Y₈C₂Se₃S (C2/m) by PET-OMAD-S (machine-learned potential) -> transverse speed of sound in a polycrystal 2.785 km/s, elastic Debye temperature 320.4 K
HfPt3Pd4 (C2/m), Mn substituting for Hf, 1 in 4 by HSE06 -> substitution energy 2.71 eV
InNi₄Ca₂Sb₃ (P4̄m2), neutral Ni vacancy (VNi) (site 1 of 3), 30-atom cell by r2SCAN -> mean outward shift of the defect site's first shell of neighbours -0.018 Å, largest shift of a host atom 0.070 Å
AuCu3Sn4 (P-3m1), (10-10) surface, 10.8 Å film by SevenNet-l3i5 (machine-learned potential) -> surface energy 0.53 J/m2
In3GaPSb3 (Cm), (010) surface, 4.4 Å film by HSE06 -> electron affinity 3.48 eV
FeRu₃Sc₄ (I4/mmm), (100) surface, 11.2 Å film by r2SCAN+rVV10 -> density of states within about 0.2 eV of the Fermi level 0.617 states/eV per atom, largest spin moment on one atom 3.154 μB
AlNiRu (Cmcm) by r2SCAN -> density of states within about 0.2 eV of the Fermi level 0.868 states/eV per atom
Sn₂CdMg₃O₈ (C2/m), In atom occupying a Sn lattice site (InSn), 1 in 4 by r2SCAN -> lattice constant a 10.68 Å, lattice constant b 6.279 Å, lattice constant c 6.132 Å, mean distance from the doped site to its 6 nearest neighbours 2.174 Å, change in volume per atom 0.027 %